Computed values

[r2SCAN on r2SCAN+rVV10 geometries] unsupported (112) nanosheet comprising 12 cationic layers of t-ZrO2 (P42/nmc), clean slab, indexed to a 3.6 × 3.6 × 5.2 Å bulk cell (remark: not checked against measurements; it may have no barrier to the lower form; only metastable): surface energy σ (mean of both faces) = 1.66 J m⁻², total energy relative to the bulk m-phase (P21/c) = 398.3 meV per cation, absolute difference in E_vac between the top and bottom surfaces = 0.00 eV
[one-shot HSE06 on r2SCAN+rVV10 orbitals and geometries] unsupported (001) nanosheet comprising 6 cationic layers of t-HfO2 (P42/nmc), clean slab, indexed to a 3.6 × 3.6 × 5.2 Å bulk cell (remark: not checked against measurements; it may have no barrier to the lower form; only metastable): surface energy σ (mean of both faces) = 1.33 J m⁻², total energy relative to the bulk m-phase (P21/c) = 507.9 meV per cation
[r2SCAN+rVV10 on rescaled PBEsol geometries] MoSi2 (molybdenum disilicide), (3 3 -2) surface plane, C11b structure, unreconstructed step edge on a vicinal of (110), 3rd-lowest-energy termination (PBEsol, μ at the midpoint between the pure-element limits), minimum coordination 5 on Mo, 1 Si atom per period missing compared with bulk and terraces (remark: not checked against measurements; run without spin, though a magnetic state lies lower): surface energy σ (chemical potentials midway between the pure elements' limits) = 2.94 J m⁻²
[LDA on r2SCAN+rVV10 geometries] free-standing fluorite (Fm-3m) CeO2(111) slab with 5 cation layers, each face losing 3 O per 51 Å² and gaining 2 F for every O lost (remark: not checked against measurements): surface energy σ (mean of both faces, relative to the crystal and free HF and H2O at 0 K) = -0.45 J m⁻², energy relative to the bulk cubic (fluorite, Fm-3m) phase and free HF and H2O at 0 K = -142.7 meV per cation, reaction energy ΔEr of the pristine film with HF, releasing H2O, per O replaced by 2 F (negative if favourable) = -1.557 eV, absolute difference in E_vac between the top and bottom surfaces = 0.00 eV
[GGA-PBEsol] Co (cobalt) in #225, (5 -1 1) surface plane, miscut from (100), without reconstruction (remark: not checked against measurements): surface energy σ = 3.06 J m⁻²
[r2SCAN on r2SCAN+rVV10 geometries] substrate-free Hf0.5Zr0.5O2 film 6 cation layers thick, cut parallel to the (100) plane of the antipolar Pbca crystal, indices in the a, b, c = 10.0, 5.2, 5.1 Å setting, Hf/Zr alternating plane by plane, after adsorption of 1 HCl per side per 27 Å² cell (remark: not checked against measurements): surface energy σ (mean of both faces, relative to the crystal and free HCl at 0 K) = 0.77 J m⁻², energy with respect to the bulk monoclinic (P21/c) phase and isolated HCl at 0 K = 253.3 meV per cation, bulk energy of the parent phase with respect to monoclinic P21/c bulk = 40.9 meV per cation
[r2SCAN on r2SCAN+rVV10 geometries] freestanding (0001)-oriented film of wurtzite GaN (P63mc, 6 cation layers thick), 2×2 periodicity, 1 N³⁻ per 35 Å² cell added to the positive termination and stripped from the negative one (remark: not checked against measurements; unsure, as the film's gap is nearly or fully closed in r2SCAN+rVV10): surface energy σ (mean of both faces) = 2.80 J m⁻², energy relative to bulk wurtzite (P63mc) = 511.9 meV per cation, ΔE per added surface charge pair vs. the bare slab (ΔE < 0 is favorable) = -2.171 eV, ΔE_vac (P+ surface minus P− surface) = -1.12 eV
[r2SCAN on r2SCAN+rVV10 geometries] a free-standing (100) film of 6 cation layers cut from body-centred tetragonal (P42/mnm) AlN, indexed on a 5.3 × 5.3 × 3.1 Å cell, 2×1 cell, with 2 HF taken up on each face per 33 Å² cell (remark: not checked against measurements): surface energy σ (mean of both faces, relative to the crystal and free HF at 0 K) = -1.22 J m⁻², energy relative to bulk wurtzite (P63mc) and isolated HF at 0 K = -143.8 meV per cation, energy of the crystal that it was cut from relative to the bulk wurtzite (P63mc) phase = 63.7 meV per cation, adsorption energy per HF relative to the bare film (negative if favorable) = -3.039 eV